We ran r2SCAN+rVV10 on orthorhombic BaBe₃Te₄ in Ama2 and found that its V/N is 27.7 Å³ per atom.

We ran HSE06+D3 on claudetite (As2O3) in P21/c and found that its formation enthalpy is -1.19 eV per atom. Measurements on As2O3 (P21/c) find a formation enthalpy of -313 kcal/mol for As4O6 (monoclinic, 298 K).